crystal, symmetry, system, method, plasma energy of the free electrons [eV]
Li3Au3GeBi2, "Imm2, #44", -, "r2SCAN, from the optical spectrum", 4.76
ThGe2, "Cmcm, #63", -, "r2SCAN, from the optical spectrum", 3.41
HfVP, "I4/mmm, #139", "wavelength: 450, thickness: 10", "PBEsol, from the optical spectrum", 3.55
ScAl2B6, "P6/mmm, #191", -, "r2SCAN, from the optical spectrum", 5.76
ScHf2Ti5N8, "I4/mmm, #139", -, "r2SCAN, from the optical spectrum", 6.27
YSeS, "P2_1/c, #14", -, "r2SCAN+rVV10, from the optical spectrum", 2.10
Ca2Mg2In, "I4/mmm, #139", -, "r2SCAN, from the optical spectrum", 4.82
LiBiSb2, P-3m1, -, "r2SCAN, from the optical spectrum", 9.73
Ni12Zn2P7, "R-3, #148", -, "r2SCAN, from the optical spectrum", 4.31
Zr2AuH2, "I4/mmm, #139", -, "r2SCAN, from the optical spectrum", 4.45
LiGeSb, F-43m, -, "r2SCAN, from the optical spectrum", 3.28
SrZnBi2, "I4/mmm, #139", -, "r2SCAN, from the optical spectrum", 4.08
Nb3N4, "Pm-3m, #221", -, "r2SCAN, from the optical spectrum", 7.07
Nb6MoPd, R-3m, -, "r2SCAN+rVV10, from the optical spectrum", 5.83
LiAuBi, F-43m, -, "r2SCAN, from the optical spectrum", 5.78
YBiTe, "P4/nmm, #129", -, "r2SCAN, from the optical spectrum", 4.54